First-principles data

GaAl4As5 [Imm2], (100) surface, 8.0 Å film | PBEsol | ⟨dNN⟩: 2.437 Å | vertical distance between the film's topmost and bottommost nuclei: 6.538 Å | closest atom–atom distance: 2.422 Å
2H-MoTe2 [P63/mmc], sheet, 4 layers | rev-vdW-DF2 | ⟨dNN⟩: 2.729 Å | vertical distance between the top and bottom atoms: 24.91 Å | average spacing between neighboring layers: 7.096 Å